First-principles data

| compound | system | method | remark | magnetization M [Bohr magnetons per atom] |
|---|---|---|---|---|
| CeTe$_{3}$ | two-dimensional crystal, -1% equibiaxial in-plane strain | PBE | doubtful | 0.18 |